Computed values

We ran r2SCAN on polar orthorhombic (Pca21) Hf₀.₅Zr₀.₅O₂ with Ti on 6.25% of the cation sites (unstressed, one Hf₁₅Zr₁₅Ti₂O₆₄ SQS, uniform polarization inversion, SA-type oxygen displacement across the cation planes, Pbcm structure on the path) (remark: the same calculation in r2SCAN+rVV10 missed its lab check; real films switch at far lower fields) and found that its intrinsic switching field from the maximum slope of the energy path, forward is 15.3 MV/cm and its intrinsic coercive field from the maximum slope of the switching path, backward is 15.4 MV/cm. We ran r2SCAN on wz-AlN with a cation-site La concentration of 8.33% ((0001)-oriented film at +3% epitaxial strain, biaxial, one Al₄₄La₄N₄₈ special quasirandom structure, uniform switching through the hexagonal layered (h-BN-type) phase) (remark: the same calculation in r2SCAN+rVV10 missed its lab check; real films switch at far lower fields) and found that its intrinsic switching field from the maximum slope of the energy path, forward is 24.8 MV/cm and its intrinsic coercive field from the maximum slope of the switching path, backward is 24.2 MV/cm. When wz-GaN with a cation-site La concentration of 8.33% ((0001)-oriented film at +2% epitaxial strain, biaxial, one Ga₄₄La₄N₄₈ special quasirandom structure, uniform switching through the hexagonal layered (h-BN-type) phase) is calculated with PBEsol (remark: the same calculation in r2SCAN+rVV10 missed its lab check; real films switch at far lower fields), the intrinsic switching field from the maximum slope of the energy path, forward is 33.8 MV/cm and the intrinsic coercive field from the maximum slope of the switching path, backward is 33.6 MV/cm. When wurtzite AlN with B on 8.33% of the cation sites ((0001) film at +3% biaxial strain, one quasi-random Al44B4N48 cell, uniform polarization reversal through the layered hexagonal structure) is calculated with r2SCAN (remark: the same calculation in r2SCAN+rVV10 missed its lab check; real films switch at far lower fields), the intrinsic switching field from the maximum slope of the energy path, forward is 25.6 MV/cm and the intrinsic coercive field from the maximum slope of the switching path, backward is 25.7 MV/cm. We ran PBEsol on polar orthorhombic (Pca21) HfO₂ with Ce on 6.25% of the cation sites ((001) film with εxx = εyy = -2% in the film plane, one Hf₃₀Ce₂O₆₄ SQS supercell, homogeneous reversal, former spacer layers carrying the polarization afterwards and former polar layers acting as spacers) (remark: the same calculation in r2SCAN+rVV10 missed its lab check; real films switch at far lower fields) and found that its intrinsic switching field from the maximum slope of the energy path, forward is 16.9 MV/cm and its intrinsic coercive field from the maximum slope of the switching path, backward is 16.8 MV/cm. We ran r2SCAN on the polar Pca2₁ phase of HfO₂ with 3.12 cat.% Mg and compensating vacancies on 1.56% of O sites ((111) film with εxx = εyy = -2% in the film plane, one Hf₃₁MgO₆₃ SQS supercell, homogeneous reversal via space group Pbcm, O atoms traversing the cation planes) (remark: the same calculation in r2SCAN+rVV10 missed its lab check; real films switch at far lower fields) and found that its intrinsic switching field from the maximum slope of the energy path, forward is 17.3 MV/cm and its intrinsic coercive field from the maximum slope of the switching path, backward is 18.1 MV/cm. When polar orthorhombic (Pca21) Hf0.5Zr0.5O2 with Ge on 9.38% of the cation sites (stress-free, one quasi-random Zr15Hf14Ge3O64 cell, uniform polarization reversal with oxygen crossing the cation planes, through Pbcm) is calculated with r2SCAN+rVV10 (remark: this method missed its lab check; real films switch at far lower fields), the intrinsic switching field from the maximum slope of the energy path, forward is 19.3 MV/cm and the intrinsic coercive field from the maximum slope of the switching path, backward is 19.4 MV/cm. When the polar Pca2₁ phase of Hf₀.₅Zr₀.₅O₂ with 6.25 cat.% Y and compensating vacancies on 1.56% of O sites ((111) layer under equibiaxial strain of -2%, one Hf₁₅Zr₁₅Y₂O₆₃ special quasi-random cell, domain-wall-free polarization reversal through the tetragonal phase) is calculated with r2SCAN+rVV10 (remark: this method missed its lab check; real films switch at far lower fields), the intrinsic switching field from the maximum slope of the energy path, forward is 8.4 MV/cm and the intrinsic coercive field from the maximum slope of the switching path, backward is 7.6 MV/cm.